Relaxed structures from a DFT study of an O vacancy near the interface of HfO2/SiO2 on Si0.5Ge0.5(001) strained to Si

They can include metastable forms and reference structures, such as a clean host or a free molecule. Learned potentials proposed many of the starting structures, and made any amorphous part.

A reaction's end (Ge40H6Hf33O130Si82), relaxed in r2SCAN:
291
Lattice="10.8885 0 0 0 10.8885 0 1.0953 -0.3708 38.3968" pbc="T T T"
O 2.808 2.795 0.002
O 8.268 8.168 0.039
Si 9.431 9.302 0.13
Si 4.006 3.897 0.153
Si 1.939 7.078 0.245
Si 3.989 9.466 0.178
Si 1.57 1.772 0.276
Si 7.184 6.996 0.334
Si 7.462 1.84 0.423
Si 9.089 3.652 0.408
Si 0.17 8.141 1.418
Si 2.809 0.124 1.464
Si 5.619 2.79 1.518
Ge 5.56 8.265 1.482
Si 8.459 0.084 1.556
Si 3.01 5.53 1.57
Ge 10.927 2.842 1.655
Si 8.285 5.446 1.655
Ge 1.505 9.562 2.849
Si 4.219 1.424 2.87
Ge 1.512 4.249 2.944
Si 9.725 6.834 2.904
Ge 6.968 9.649 2.89
Ge 6.895 4.137 3.032
Ge 4.291 6.896 3.004
Ge 9.72 1.369 3.089
Si 8.337 8.221 4.232
Si 5.546 0.074 4.293
Si 2.875 2.794 4.25
Si 2.885 8.278 4.314
Ge 0.229 0.001 4.415
Si 8.319 2.787 4.382
Si 0.133 5.545 4.368
Ge 5.607 5.539 4.459
Ge 6.929 1.412 5.705
Ge 4.143 4.146 5.734
Si 9.68 4.16 5.74
Ge 1.525 6.909 5.707
Si 4.23 9.616 5.721
Ge 9.619 9.557 5.718
Ge 1.578 1.474 5.753
Ge 7.033 6.944 5.772
Si 2.915 0.09 7.131
Si 8.309 0.083 7.1
Ge 5.562 2.793 7.116
Si 11.021 2.801 7.122
Si 8.358 5.524 7.135
Si 2.858 5.563 7.122
Ge 11.011 8.227 7.139
Si 5.576 8.266 7.124
Si 9.647 1.436 8.476
Ge 1.516 4.185 8.503
Ge 6.937 4.193 8.502
Si 4.224 6.887 8.493
Ge 1.497 9.643 8.501
Ge 6.975 9.617 8.514
Ge 4.219 1.452 8.577
Ge 9.66 6.873 8.589
Si 8.291 2.789 9.845
Si 2.87 8.252 9.842
Si 10.96 0.078 9.872
Si 2.9 2.892 9.931
Si 5.536 5.522 9.896
Ge 5.635 0.101 9.968
Ge 11.056 5.513 9.992
Si 8.31 8.275 9.951
Ge 1.481 1.472 11.164
Ge 9.578 4.129 11.291
Ge 1.574 6.946 11.341
Ge 6.912 6.87 11.274
Ge 4.19 9.592 11.269
Si 9.645 9.639 11.33
Ge 6.985 1.528 11.383
Si 4.245 4.214 11.38
Si 2.874 0.185 12.541
Ge 10.975 2.734 12.639
Si 8.296 0.091 12.746
Si 8.261 5.526 12.677
Ge 5.511 8.199 12.719
Si 11.024 8.289 12.677
Si 5.584 2.864 12.802
Si 2.932 5.605 12.771
Ge 1.451 4.21 13.947
Ge 1.575 9.704 13.93
Si 9.631 6.909 13.973
Si 4.175 1.441 14.051
Ge 6.848 9.655 14.092
Ge 9.673 1.372 14.187
Ge 6.955 4.232 14.235
Ge 4.195 6.927 14.361
Si 2.574 2.649 15.27
Si 10.786 5.36 15.289
Si 8.136 8.112 15.308
Si 0.512 0.3 15.406
Si 3.244 8.888 15.395
Si 5.011 10.547 15.351
Si 8.65 3.066 15.45
Si 5.939 5.902 15.633
O 1.514 1.525 15.823
O 9.742 4.216 15.901
O 7.078 7.026 15.963
H 8.89 8.838 16.347
H 0.607 6.02 16.406
O 3.074 3.456 16.6
H 5.371 0.076 16.737
O 8.138 2.3 16.802
O 11.175 10.378 16.814
O 2.49 8.793 16.872
O 5.436 5.398 17.097
Si 1.26 9.437 17.724
Si 2.682 3.429 18.171
O 11.219 8.261 18.292
Si 7.971 2.661 18.369
O 1.173 4.016 18.417
O 6.555 3.442 18.488
Si 5.464 4.635 18.51
O 10.166 5.905 18.522
O 8.504 7.891 18.488
O 2.746 1.896 18.658
O 9.336 3.437 18.812
H 8.139 8.712 18.841
O 3.929 4.217 18.879
Si 9.993 7.452 18.947
O 1.904 10.291 18.934
Si 10.611 4.441 19.052
O 7.764 1.342 19.267
Si 2.136 0.816 19.677
O 6.035 5.579 19.711
O 0.682 1.408 20.155
O 6.977 9.899 20.273
O 10.068 7.699 20.541
Si 7.779 0.401 20.583
O 10.779 4.566 20.647
O 9.38 0.137 20.876
O 3.096 0.641 20.957
Si 6.33 5.187 21.258
Si 10.641 0.995 21.397
Hf 6.024 8.637 21.524
O 4.089 8.213 21.639
O 7.853 4.791 21.689
O 5.248 4.068 21.752
O 7.204 1.087 21.926
O 3.179 5.761 21.949
Si 9.512 7.914 22.01
O 6.054 6.55 22.075
O 7.896 8.073 22.192
O 10.155 2.301 22.308
Hf 9.804 4.369 22.283
O 2.817 3.153 22.439
O 1.576 7.851 22.41
O 0.681 0.273 22.532
Si 3.838 4.387 22.476
Si 3.072 7.29 22.501
O 9.689 6.497 22.839
O 10.067 9.132 22.833
Hf 3.044 1.054 22.874
O 5.681 9.959 22.919
O 11.351 4.663 23.541
O 2.906 10.005 23.6
Hf 7.6 6.467 23.658
Hf 0.937 9.278 23.651
Hf 6.646 0.732 23.808
O 4.835 1.656 23.843
O 3.864 4.585 24.142
O 1.707 1.812 24.155
O 6.497 4.852 24.217
O 3.485 7.325 24.161
Hf 10.551 1.544 24.354
O 8.485 1.854 24.366
O 8.912 4.705 24.372
O 5.991 7.502 24.525
Hf 1.945 3.803 24.598
Hf 4.576 9.188 24.624
Hf 10.462 6.02 25.026
O 8.718 7.334 25.147
O 11.583 7.81 25.075
O 10.862 10.641 25.129
O 6.383 10.085 25.239
Hf 7.542 3.486 25.407
Hf 5.101 5.837 25.351
O 3.89 0.118 25.653
O 11.057 2.983 25.675
O 6.592 1.593 25.822
O 1.413 5.441 25.802
Hf 4.563 2.054 26.052
O 2.786 2.958 26.296
O 5.609 3.893 26.326
Hf 2.197 7.236 26.449
O 3.771 8.619 26.462
O 6.736 6.178 26.72
O 3.776 5.923 26.846
O 8.73 9.694 26.848
O 9.859 5.962 26.94
Hf 8.359 7.49 27.126
Hf 6.982 10.593 27.093
Hf 10.627 10.365 27.184
O 1.579 0.699 27.302
O 8.041 3.673 27.292
O 1.368 9.06 27.303
O 10.002 1.378 27.435
Hf 3.115 10.363 27.402
Hf 1.017 2.632 27.567
O 4.732 0.953 27.799
O 6.569 8.809 27.911
Hf 6.569 4.852 28.277
O 10.035 7.88 28.398
O 7.334 1.089 28.53
O 1.971 6.811 28.461
O 10.455 3.857 28.557
O 2.3 3.724 28.706
Hf 8.949 2.441 28.765
O 4.946 3.69 28.909
Hf 3.463 5.395 28.879
O 8.093 6.099 28.909
Hf 10.028 5.798 29.099
O 5.273 6.379 29.199
O 2.838 9.607 29.347
O 10.676 10.277 29.252
Hf 0.871 8.444 29.388
Hf 5.648 1.842 29.553
O 0.96 1.813 29.733
Hf 5.827 8.3 29.745
O 7.35 3.393 29.773
O 5.484 10.453 30.028
O 3.784 1.459 30.292
O 11.11 6.862 30.499
Hf 2.401 2.91 30.581
O 9.317 1.817 30.658
O 7.44 8.145 30.721
O 2.941 5.067 30.753
Hf 3.713 10.332 30.943
Hf 10.936 0.429 30.978
O 9.575 4.609 31.074
O 4.512 8.441 31.291
O 11.776 9.302 31.286
O 5.884 2.465 31.603
Hf 7.959 3.188 31.766
O 1.977 0.795 31.972
O 1.085 3.632 32.016
Si 10.604 4.448 32.298
Si 7.74 8.343 32.298
O 3.521 3.327 32.445
O 7.102 4.885 32.413
Hf 11.179 7.8 32.522
O 2.426 7.165 32.612
O 9.191 7.768 32.584
O 9.907 0.057 32.667
O 7.495 9.893 32.664
Hf 2.536 5.136 32.823
Si 4.86 2.552 32.867
O 7.813 1.648 32.992
O 11.259 5.747 32.99
O 6.524 7.536 33.108
O 3.246 9.784 33.077
O 4.291 1.06 33.231
Si 8.424 0.194 33.286
O 4.747 5.886 33.3
Hf 4.091 7.894 33.321
Si 2.774 0.421 33.362
O 9.76 3.533 33.384
Si 6.397 5.883 33.434
O 5.466 3.285 34.191
O 11.223 8.699 34.283
O 1.942 0.734 34.67
O 2.448 5.165 34.783
O 7.205 5.788 34.846
O 8.251 0.019 34.908
Si 9.983 3.398 35.048
O 3.436 7.577 35.176
O 11.51 2.848 35.38
O 8.781 2.481 35.584
O 9.66 4.886 35.573
O 9.276 7.442 35.576
O 3.489 2.523 35.651
Si 5.115 2.784 35.717
Si 10.769 8.124 35.711
Si 1.96 1.937 35.767
Si 8.512 6.029 35.79
Si 2.448 6.425 35.793
Si 7.797 1.216 35.893
O 6.185 1.546 35.868
O 11.833 6.963 36.084
O 5.444 3.81 36.942
O 10.82 9.227 36.932
O 1.86 1.256 37.231
O 2.866 5.86 37.259
O 7.902 5.951 37.291
H 5.676 9.638 37.323
O 8.133 0.768 37.396
H 10.669 3.695 37.475
O 3.955 7.978 38.176

A reaction's end (Ge40H4Hf33O129Si82), relaxed in r2SCAN:
288
Lattice="10.8885 0 0 0 10.8885 0 1.0953 -0.3708 38.3968" pbc="T T T"
O 2.869 2.741 0.009
O 8.338 8.117 0.058
Si 9.484 9.269 0.145
Si 4.055 3.856 0.166
Si 1.996 7.056 0.246
Si 4.067 9.437 0.248
Si 1.614 1.737 0.276
Si 7.506 1.806 0.433
Si 9.142 3.617 0.449
Si 7.235 6.964 0.355
Si 0.23 8.108 1.45
Si 2.858 0.093 1.51
Si 8.502 0.042 1.579
Si 5.671 2.751 1.554
Si 3.051 5.488 1.584
Ge 5.633 8.224 1.552
Ge 0.099 2.797 1.689
Si 8.334 5.411 1.695
Si 4.282 1.382 2.928
Ge 1.569 9.515 2.902
Ge 1.582 4.195 2.994
Ge 4.344 6.837 3.045
Si 9.791 6.791 2.955
Ge 7.048 9.601 2.964
Ge 9.778 1.317 3.121
Ge 6.957 4.089 3.082
Si 2.948 2.748 4.328
Si 8.419 8.172 4.321
Si 5.617 0.027 4.366
Si 8.39 2.736 4.436
Si 0.203 5.493 4.429
Si 2.955 8.224 4.375
Ge 5.666 5.487 4.517
Ge 0.288 10.842 4.469
Ge 1.647 1.41 5.829
Ge 7.015 1.361 5.786
Ge 4.224 4.093 5.825
Si 9.756 4.098 5.814
Ge 1.607 6.848 5.784
Ge 9.713 9.508 5.818
Si 4.307 9.553 5.799
Ge 7.101 6.876 5.852
Si 2.989 0.023 7.22
Si 8.394 0.033 7.203
Si 0.206 2.736 7.215
Ge 5.658 2.745 7.212
Si 2.942 5.509 7.224
Si 8.435 5.452 7.227
Ge 0.227 8.169 7.242
Si 5.653 8.203 7.221
Si 9.739 1.372 8.608
Ge 1.594 4.12 8.598
Ge 7.041 4.116 8.639
Si 4.317 6.822 8.621
Ge 7.065 9.55 8.613
Ge 1.614 9.562 8.64
Ge 4.309 1.388 8.657
Ge 9.741 6.813 8.676
Si 11.046 -0.015 10.002
Si 8.389 2.711 10.02
Si 2.993 2.823 10.017
Si 5.649 5.465 10.035
Si 2.997 8.183 10.024
Ge 5.725 0.04 10.063
Ge 11.131 5.454 10.088
Si 8.402 8.207 10.064
Ge 1.598 1.382 11.255
Ge 9.667 4.105 11.448
Ge 7.026 6.825 11.439
Ge 7.079 1.392 11.547
Si 4.349 4.127 11.481
Ge 1.639 6.86 11.475
Ge 4.368 9.531 11.451
Si 9.728 9.539 11.488
Si 2.985 0.106 12.666
Ge 11.096 2.662 12.71
Si 5.674 2.765 12.921
Si 3.041 5.525 12.865
Si 8.361 5.507 12.887
Si 11.092 8.184 12.859
Si 8.373 -0.068 12.967
Ge 5.746 8.196 12.975
Ge 1.612 4.07 14.03
Ge 1.669 9.625 14.04
Si 4.308 1.31 14.193
Ge 9.782 1.314 14.242
Si 9.748 6.84 14.284
Ge 7.011 4.157 14.359
Ge 4.277 6.903 14.427
Ge 7.127 9.494 14.606
Si 2.683 2.499 15.386
Si 10.969 5.197 15.386
Si 0.567 0.211 15.485
Si 8.742 2.981 15.507
Si 3.29 8.807 15.56
Si 5.105 10.436 15.572
Si 5.907 5.803 15.732
O 1.603 1.392 15.927
O 9.882 4.077 15.979
Si 8.391 7.798 16.055
O 7.134 6.748 16.276
H 0.844 5.819 16.489
O 3.101 3.296 16.74
O 8.175 2.199 16.824
O 11.161 10.288 16.881
H 5.301 0.052 16.963
O 2.468 8.699 17.009
O 5.091 5.412 17.086
Si 1.224 9.363 17.837
O 6.469 3.546 18.215
Si 7.847 2.703 18.326
Si 2.584 3.339 18.274
O 9.976 5.865 18.258
O 1.061 3.949 18.374
Si 9.668 7.465 18.36
O 11.111 8.218 18.393
Si 5.292 4.623 18.472
O 9.221 3.43 18.831
O 2.646 1.843 18.866
Si 10.49 4.469 18.939
O 3.812 4.158 18.985
O 1.86 10.213 19.058
O 7.416 1.48 19.264
O 5.922 5.555 19.634
Si 2.022 0.735 19.849
O 8.945 7.739 19.847
O 11.427 1.295 20.219
O 6.633 10.067 20.286
O 10.724 4.747 20.505
Si 7.502 0.539 20.561
O 9.099 0.257 20.741
Si 6.383 5.173 21.139
O 2.897 0.566 21.193
Si 10.353 1.035 21.371
O 7.828 4.514 21.393
Si 9.187 7.985 21.45
Hf 5.989 8.795 21.627
O 5.289 4.134 21.773
O 6.376 6.653 21.828
O 10.385 8.92 21.81
O 7.053 1.21 21.952
O 3.263 5.747 21.977
Hf 9.726 4.473 22.122
O 10.014 2.421 22.216
O 4.136 8.229 22.186
O 9.304 6.58 22.324
O 7.867 8.575 22.318
O 2.847 3.137 22.491
Si 3.891 4.355 22.517
O 1.545 7.673 22.459
O 10.981 0.258 22.651
Si 3.013 7.174 22.68
O 5.379 10.278 22.888
Hf 3.138 1.022 23.104
O 11.295 4.818 23.449
Hf 0.669 9.213 23.401
Hf 7.596 6.646 23.626
O 2.557 9.944 23.595
Hf 6.57 0.852 23.846
O 4.896 1.958 23.896
O 1.571 1.801 24.031
O 6.478 5.021 24.129
O 3.839 4.598 24.172
O 8.865 4.876 24.245
Hf 10.421 1.53 24.275
O 8.399 1.983 24.314
O 5.885 7.626 24.336
O 3.349 7.205 24.355
Hf 4.429 9.192 24.433
Hf 1.839 3.819 24.48
Hf 10.434 6.027 25.046
O 11.461 7.823 24.959
O 10.629 10.594 25.049
O 8.738 7.457 25.087
O 6.214 10.151 25.203
Hf 7.505 3.613 25.318
Hf 5.047 5.931 25.291
O 3.708 0.332 25.356
O 10.997 3.073 25.568
O 1.383 5.476 25.776
O 6.579 1.676 25.855
Hf 4.543 2.201 26.028
O 2.712 3.002 26.204
O 5.59 4.015 26.236
Hf 2.156 7.315 26.316
O 3.717 8.77 26.337
O 6.704 6.277 26.633
O 3.764 6.027 26.816
O 8.602 9.771 26.832
O 9.788 5.997 26.919
Hf 6.817 -0.244 27.068
Hf 8.303 7.588 27.088
Hf 10.524 10.416 27.101
O 1.457 0.773 27.163
O 8 3.759 27.21
O 1.283 9.117 27.176
Hf 3.022 10.471 27.211
O 9.929 1.452 27.345
Hf 0.944 2.714 27.469
O 4.692 0.887 27.656
O 6.499 8.816 27.87
Hf 6.516 4.918 28.201
O 9.979 7.948 28.328
O 1.942 6.9 28.378
O 7.269 1.137 28.498
O 10.394 3.917 28.512
O 2.25 3.791 28.629
Hf 8.881 2.497 28.687
O 4.915 3.667 28.764
Hf 3.383 5.476 28.802
O 8.029 6.175 28.86
Hf 9.962 5.859 29.064
O 5.231 6.39 29.157
O 2.779 9.718 29.173
O 10.628 10.334 29.189
Hf 0.84 8.513 29.289
Hf 5.607 1.882 29.52
O 0.938 1.871 29.663
O 7.31 3.475 29.716
Hf 5.78 8.328 29.704
O 5.416 10.483 29.968
O 3.74 1.507 30.21
O 11.072 6.944 30.428
Hf 2.372 2.974 30.514
O 9.287 1.88 30.58
O 2.917 5.117 30.692
O 7.395 8.209 30.687
Hf 3.611 10.36 30.829
Hf 10.913 0.493 30.897
O 9.554 4.665 31.055
O 4.416 8.47 31.201
O 0.942 9.364 31.199
O 5.867 2.507 31.554
Hf 7.944 3.247 31.708
O 1.962 0.861 31.92
O 1.076 3.692 31.967
Si 10.595 4.506 32.273
Si 7.729 8.411 32.256
O 3.524 3.389 32.384
O 7.097 4.93 32.403
O 9.192 7.853 32.52
Hf 11.184 7.875 32.462
O 9.899 0.097 32.591
O 2.414 7.216 32.577
O 7.479 9.958 32.63
Si 4.851 2.607 32.834
Hf 2.533 5.189 32.777
O 7.826 1.712 32.944
O 11.253 5.818 32.934
O 3.232 9.843 33.01
O 6.522 7.595 33.076
Si 8.427 0.252 33.239
O 4.279 1.125 33.206
Si 2.767 0.48 33.307
O 4.748 5.949 33.263
Hf 4.077 7.957 33.275
O 9.787 3.584 33.375
Si 6.399 5.942 33.417
O 5.459 3.322 34.17
O 11.217 8.719 34.257
O 1.949 0.781 34.631
O 2.462 5.206 34.739
O 7.209 5.847 34.832
O 8.286 0.072 34.863
Si 10.008 3.436 35.038
O 3.44 7.623 35.133
O 11.531 2.879 35.39
O 8.808 2.517 35.573
O 9.672 4.92 35.57
O 9.284 7.472 35.574
O 3.51 2.546 35.653
Si 5.138 2.801 35.701
Si 10.783 8.14 35.694
O 6.219 1.569 35.832
Si 1.982 1.954 35.761
Si 8.518 6.058 35.788
Si 2.47 6.458 35.763
Si 7.832 1.247 35.877
O 11.85 6.979 36.054
O 10.849 9.217 36.943
O 5.477 3.795 36.954
O 1.902 1.254 37.222
O 2.905 5.896 37.228
O 7.923 5.961 37.298
O 8.169 0.789 37.379
H 5.774 9.616 37.404
H 10.709 3.666 37.512
O 4.045 7.946 38.218

A reaction's end (Ge40H6Hf33O130Si82), relaxed in HSE06:
291
Lattice="10.8885 0 0 0 10.8885 0 1.0953 -0.3708 38.3968" pbc="T T T"
O 2.872 2.719 0.025
O 8.34 8.101 0.079
Si 4.05 3.837 0.178
Si 1.99 7.046 0.249
Si 9.482 9.252 0.157
Si 1.618 1.717 0.283
Si 4.058 9.426 0.253
Si 7.497 1.791 0.448
Si 7.232 6.954 0.364
Si 9.128 3.596 0.465
Si 2.855 0.078 1.519
Si 0.226 8.091 1.456
Si 8.493 0.024 1.583
Si 5.663 2.734 1.567
Si 3.042 5.472 1.582
Ge 5.624 8.211 1.554
Ge 0.093 2.778 1.689
Si 8.326 5.396 1.702
Si 4.276 1.363 2.935
Ge 1.565 9.498 2.905
Ge 1.575 4.179 2.993
Ge 4.338 6.818 3.044
Si 9.786 6.772 2.956
Ge 7.04 9.584 2.967
Ge 9.773 1.297 3.122
Ge 6.95 4.072 3.087
Si 2.94 2.73 4.325
Si 8.414 8.152 4.318
Si 5.609 0.008 4.367
Si 8.386 2.718 4.436
Si 0.195 5.472 4.428
Si 2.95 8.207 4.375
Ge 5.658 5.47 4.519
Ge 0.282 10.822 4.47
Ge 7.009 1.34 5.782
Ge 1.641 1.393 5.827
Ge 4.215 4.075 5.823
Si 9.751 4.077 5.811
Ge 1.601 6.828 5.779
Si 4.301 9.533 5.797
Ge 9.705 9.488 5.815
Ge 7.096 6.858 5.851
Si 2.985 0.003 7.214
Si 8.388 0.013 7.198
Ge 5.65 2.725 7.205
Si 11.088 2.716 7.211
Si 8.43 5.431 7.221
Si 2.934 5.491 7.221
Ge 0.22 8.148 7.235
Si 5.647 8.185 7.216
Si 9.732 1.35 8.599
Ge 1.587 4.1 8.594
Ge 7.036 4.093 8.63
Si 4.312 6.802 8.612
Ge 1.608 9.541 8.63
Ge 7.06 9.529 8.609
Ge 4.302 1.37 8.652
Ge 9.736 6.792 8.671
Si 11.038 -0.039 9.989
Si 8.385 2.687 10.01
Si 2.988 2.805 10.012
Si 5.642 5.443 10.02
Si 2.993 8.163 10.009
Ge 5.722 0.025 10.054
Ge 11.125 5.433 10.084
Si 8.396 8.183 10.058
Ge 1.587 1.36 11.241
Ge 9.657 4.082 11.441
Ge 7.017 6.796 11.427
Ge 4.362 9.511 11.433
Ge 7.078 1.373 11.54
Si 4.346 4.108 11.471
Ge 1.637 6.843 11.464
Si 9.724 9.516 11.475
Si 2.979 0.087 12.646
Ge 11.088 2.639 12.699
Si 11.083 8.159 12.846
Si 8.364 -0.1 12.949
Si 5.67 2.749 12.911
Si 3.042 5.51 12.851
Si 8.352 5.481 12.88
Ge 5.741 8.18 12.948
Ge 1.613 4.051 14.009
Ge 1.666 9.603 14.021
Si 4.306 1.287 14.168
Ge 9.774 1.283 14.228
Si 9.739 6.813 14.266
Ge 7.002 4.135 14.364
Ge 4.277 6.893 14.408
Ge 7.139 9.439 14.579
Si 2.692 2.485 15.365
Si 10.958 5.168 15.361
Si 0.579 0.201 15.463
Si 8.739 2.947 15.505
Si 3.293 8.798 15.539
Si 5.116 10.407 15.524
Si 5.911 5.807 15.724
O 1.606 1.387 15.895
O 9.875 4.049 15.956
Si 8.406 7.777 16.053
O 7.138 6.743 16.271
H 0.83 5.789 16.465
O 3.107 3.276 16.724
H 5.29 0.037 16.912
O 8.204 2.163 16.854
O 11.187 10.296 16.866
O 2.489 8.713 16.998
O 5.083 5.441 17.079
H 8.088 -0.022 17.425
O 8.008 9.962 17.744
Si 1.24 9.37 17.823
O 6.508 3.6 18.161
Si 7.87 2.753 18.329
Si 2.6 3.335 18.257
O 10.021 5.881 18.257
Si 9.68 7.479 18.317
O 1.09 3.964 18.375
O 11.123 8.231 18.367
H 7.33 9.988 18.43
Si 5.304 4.641 18.452
O 9.245 3.465 18.818
O 2.642 1.847 18.863
Si 10.524 4.494 18.937
O 3.84 4.141 18.96
O 1.873 10.218 19.05
O 7.408 1.569 19.307
O 5.922 5.556 19.632
Si 2.022 0.737 19.842
O 8.966 7.751 19.82
O 11.423 1.286 20.216
O 6.625 10.138 20.275
O 10.738 4.747 20.507
Si 7.494 0.61 20.592
O 9.08 0.308 20.771
Si 6.376 5.192 21.141
O 2.893 0.589 21.189
Si 10.359 1.058 21.378
O 7.82 4.541 21.405
Si 9.194 7.995 21.421
Hf 5.988 8.82 21.609
O 5.281 4.163 21.781
O 6.362 6.676 21.818
O 10.377 8.932 21.821
O 7.027 1.259 21.975
O 3.26 5.776 21.982
Hf 9.727 4.498 22.118
O 10.028 2.442 22.224
O 4.147 8.252 22.178
O 9.3 6.596 22.306
O 7.864 8.582 22.274
O 2.848 3.168 22.502
Si 3.886 4.387 22.524
O 1.558 7.71 22.45
O 10.98 0.276 22.655
Si 3.02 7.206 22.677
O 5.419 10.273 22.896
Hf 3.121 1.05 23.1
Hf 0.674 9.235 23.397
O 11.282 4.837 23.456
Hf 7.593 6.667 23.61
O 2.568 9.97 23.59
Hf 6.567 0.871 23.866
O 4.88 1.957 23.903
O 1.562 1.833 24.023
O 6.48 5.048 24.134
O 3.836 4.629 24.174
O 8.86 4.9 24.239
Hf 10.421 1.557 24.275
O 8.394 2.005 24.322
O 3.354 7.237 24.349
O 5.888 7.642 24.341
Hf 4.433 9.214 24.438
Hf 1.835 3.847 24.487
Hf 10.427 6.051 25.044
O 11.461 7.845 24.952
O 8.732 7.464 25.081
O 10.629 10.625 25.051
O 6.205 10.177 25.223
Hf 7.5 3.64 25.323
Hf 5.051 5.95 25.298
O 3.698 0.349 25.371
O 11 3.089 25.573
O 1.377 5.504 25.769
O 6.571 1.703 25.852
Hf 4.536 2.213 26.029
O 2.708 3.021 26.201
O 5.586 4.034 26.234
Hf 2.155 7.336 26.316
O 3.71 8.791 26.336
O 6.702 6.29 26.641
O 3.759 6.052 26.816
O 8.604 9.786 26.837
O 9.786 6.018 26.917
Hf 6.816 -0.231 27.084
Hf 8.304 7.601 27.089
Hf 10.527 10.443 27.101
O 1.457 0.79 27.171
O 7.989 3.774 27.218
O 1.281 9.135 27.181
Hf 3.017 10.485 27.221
O 9.934 1.474 27.357
Hf 0.94 2.728 27.476
O 4.694 0.904 27.657
O 6.513 8.831 27.881
Hf 6.516 4.936 28.208
O 9.978 7.952 28.332
O 1.942 6.917 28.375
O 7.266 1.158 28.5
O 10.39 3.934 28.515
O 2.251 3.802 28.631
Hf 8.877 2.517 28.693
O 4.92 3.684 28.77
Hf 3.379 5.49 28.8
O 8.028 6.193 28.858
Hf 9.961 5.879 29.062
O 5.223 6.407 29.158
O 2.776 9.731 29.184
O 10.631 10.344 29.185
Hf 0.836 8.527 29.291
Hf 5.607 1.899 29.523
O 0.937 1.886 29.674
O 7.309 3.487 29.725
Hf 5.785 8.341 29.713
O 5.415 10.491 29.957
O 3.745 1.52 30.214
O 11.071 6.954 30.425
Hf 2.375 2.988 30.517
O 9.28 1.885 30.577
O 2.913 5.12 30.687
O 7.394 8.225 30.701
Hf 3.62 10.375 30.834
Hf 10.908 0.501 30.896
O 9.561 4.657 31.079
O 4.428 8.492 31.21
O 0.919 9.371 31.199
O 5.873 2.51 31.563
Hf 7.947 3.255 31.717
O 1.964 0.858 31.919
O 1.089 3.701 31.977
Si 10.607 4.504 32.289
Si 7.737 8.423 32.265
O 3.536 3.404 32.377
O 7.102 4.933 32.421
O 9.197 7.864 32.519
Hf 11.185 7.879 32.467
O 9.901 0.112 32.591
O 2.424 7.226 32.579
O 7.489 9.967 32.642
Si 4.851 2.612 32.837
Hf 2.541 5.201 32.776
O 7.839 1.721 32.949
O 11.267 5.824 32.929
O 3.237 9.853 33.01
O 6.536 7.604 33.086
Si 8.435 0.262 33.246
O 4.27 1.133 33.196
Si 2.765 0.485 33.306
O 4.764 5.968 33.269
Hf 4.084 7.966 33.282
O 9.816 3.586 33.401
Si 6.411 5.954 33.428
O 5.449 3.316 34.179
O 11.21 8.713 34.265
O 1.949 0.786 34.628
O 2.474 5.221 34.735
O 7.219 5.857 34.841
O 8.296 0.078 34.867
Si 10.024 3.432 35.061
O 3.451 7.631 35.137
O 11.545 2.876 35.42
O 8.828 2.506 35.584
O 9.67 4.91 35.592
O 9.295 7.46 35.588
O 3.517 2.528 35.665
Si 5.141 2.788 35.709
Si 10.79 8.135 35.704
O 6.232 1.569 35.828
Si 1.99 1.941 35.775
Si 8.524 6.054 35.803
Si 2.483 6.465 35.762
Si 7.843 1.246 35.884
O 11.866 6.984 36.053
O 5.475 3.772 36.968
O 10.851 9.201 36.959
O 1.917 1.227 37.225
O 2.911 5.899 37.225
O 7.922 5.958 37.306
O 8.165 0.791 37.388
H 5.758 9.604 37.407
H 10.683 3.64 37.523
O 4.03 7.941 38.235
